The reaction [C2H3O2]* + Zr(NMe2)4 → NMe2* + [C2H3O2]Zr(NMe2)3 (Zr(NMe2)4 = tetrakis(dimethylamido)zirconium) at a full inhibitor layer of acetic acid (bound by AcOH + OH* → C2H3O2* + H2O; 3.4 per nm²), less one molecule per cell, on amorphous SiO₂ with 4.1 OH/nm² (1.45 nm² cell, gas at 10 Pa) was studied in transition-state theory on rev-vdW-DF2//r²SCAN+rVV10 (remark: not checked against measurements; an unconfirmed saddle; one patch of a glass that a learned potential made; the slab has a lower form; with estimated vibrations), where its log10 of the net rate per site in s⁻¹, ignoring competing reactions (150 °C) equals -1.0, its log10 of the net rate per site in s⁻¹, ignoring competing reactions (250 °C) equals -1.8 and its log10 of the net rate per site in s⁻¹, ignoring competing reactions (350 °C) equals -2.3.